At the vdW-DF-cx level, AuSe (I4/m, no. 87) shows an electronic DOS in a window of about ±0.2 eV centered on the Fermi energy of 0.288 states/eV per atom.